First-principles data

DFT-PBEsol predicts that a (100)-oriented surface of tetragonal Cs<sub>2</sub>VF<sub>4</sub> (I4/mmm, No. 139) (8.5 Å film) (remark: not the ground state) has a calculated bandgap energy of 0.00 eV.
DFT-r2SCAN gives a (010)-oriented surface of orthorhombic MoCoNi<sub>2</sub>Si<sub>5</sub> (Imm2, No. 44) (7.6 Å film) a calculated bandgap energy of 0.00 eV.
rVV10 predicts that a freestanding sheet of rhombohedral ordered Hf<sub>0.25</sub>Zr<sub>0.75</sub>Se<sub>2</sub> (R-3m, No. 166) (3 layers) has a calculated bandgap energy of 0.32 eV.
DFT-PBEsol predicts that a (11-20) film of ScCuO2 (about 10 Å thick) has a calculated bandgap energy of 2.29 eV.